DFT results

PBEsol run on ordered LiZnAs0.5P0.5 (space group Cm, no. 8), uniaxially strained by +2.4% along [100], zero transverse strain (remark: without LO-TO splitting) finished: highest Γ-point phonon frequency = 335 cm⁻¹